Task: estimate the PBE+D3(BJ) result for a mercury dopant on an aluminum site (Hg_{Al}) in α-CuAlCl4 (1 in 4).
Answer: net spin moment of the cell 1 μB and largest spin moment on one atom 0.181 μB

Task: estimate the DFT-PBEsol result for Ni5PtSi3 (Amm2).
Answer: energy of formation -0.61 eV per atom